cubic GaCu₄Hf (#216) | MACE-MPA-0 (machine-learned potential) | mean atomic volume: 13.7 Å³ per atom